When rhombohedral CaRb4Br6 [R-3c, #167] is calculated with vdW-DF2, the calculated largest energy gap near the Fermi level is 3.910 eV and the calculated energy gap between occupied and unoccupied states is 3.910 eV.
We ran r²SCAN on trigonal AlNiPdHf [P-3m1, #164] and found that its unit-cell parameter a is 4.152 Å and its lattice parameter c is 8.331 Å.
We ran r²SCAN on D03 Fe3Si and found that its net magnetization is 1.64 μ_B/atom. In experiments on it, the saturation moment per atom is 1.21 μB (D0_3 (AlFe3 type), 6.5 K).
We ran HSE06 on the (100) surface of W3Si4 [I4/mmm] (6.3 Å film) and found that its calculated band gap Eg is 0.00 eV.
When a (001) slab of L-Mg2NF (7.5 Å film) is calculated with HSE12s, the calculated band gap Eg is 2.89 eV.
We ran PBEsol on Ca9Mg9Pd16Au2Si18 [C2/m] (far pair) and found that its DOS near EF (about ±0.4 eV) is 0.417 states/eV per atom.
When a (10-10) slab of trigonal Ga3N2P [P31m, #157] (5.1 Å film) is calculated with HSE06, the ionization energy is 6.23 eV.
We ran LDA on rhombohedral Mn6Cr2ZrHf3 [R3m, #160] and found that its net magnetization is 0.23 μ_B/atom.